Simulation summary

orthorhombic TaTi₃Si₂Ge₂ (space group Pmmm), +1.5% uniaxial strain along [010] by optB88-vdW -> N(E) within ~0.2 eV of EF 0.589 states/eV per atom
cubic Si₈Ge₇C (space group F4̄3m), +2% biaxial strain in the (001) plane by PBEsol -> average volume per atom 20.2 Å³/atom
CsSnI₂Br perovskite (space group P4/mmm), -1% uniaxial strain along [100] by MS2 (remark: doubtful: the gap is so narrow that the bands may be crossed or inverted) -> calculated energy band gap 0.06 eV; vs measured: unstrained CsSnI2Br (phase not stated): optical gap = 1.37 eV (Tauc plot)
rhombohedral Mg₂SnGeO₆ (space group R3) by PBEsol -> average volume per atom 10.4 Å³/atom
BiIn3Se3Te3, sheet by rSCAN (remark: doubtful) -> hole effective mass (harmonic mean over directions) 0.390 mₑ
rhombohedral Al₂AsSb (space group R3m) by PBE+D3(BJ) -> lowest q = 0 optical phonon frequency ν_opt (minus sign if imaginary) 56.17 cm^-1
trigonal Sc₂Ge₂Te₅ (space group P3̄m1), -3% biaxial strain in the (0001) plane by rVV10 -> average volume per atom 28.6 Å³/atom
rock-salt ZrC, +2.4% biaxial strain in the (110) plane, other dimensions held by rSCAN -> N(E) within ~0.2 eV of EF 0.137 states/eV per atom
rhombohedral CaCr₄S₈ (space group R3̄m), spins ferromagnetic by PBE -> calculated energy band gap 0.00 eV
In2GaAlN4 (space group P3m1), -1% biaxial strain in the (0001) plane by HSE06@PBE -> calculated smallest valence-to-conduction band gap at the same k-point 1.477 eV
orthorhombic Sb₂WO₆ (space group Aea2), +2% biaxial strain in the (010) plane by PET-OMat-S (machine-learned potential) (remark: doubtful: it relaxed to a cell whose proportions differ from the given one's by over 8%) -> strain energy Es 5.263 meV per atom, direction-averaged in-plane stress σip (positive for tension) 2.671 GPa
tetragonal TaZr₂N₃ (space group I4/mmm), +1.5% uniaxial strain along [100] by PET-MAD-S 1.6 (machine-learned potential) -> average volume per atom 11.7 Å³/atom
orthorhombic Au₂BrI (space group Amm2) by PBE+D3(BJ) -> largest I–ligand distance in the first coordination shell 2.678 Å
monoclinic ZrPdGeSi (space group Pm) by PBEsol -> enthalpy of formation -0.54 eV/atom
AgI, sheet by HSE06 -> E_vac − E_VBM 6.50 eV
NaCl-type NdS, +2.4% uniaxial strain along [001], other dimensions held by HSE06 -> magnetization M 1.56 μB per atom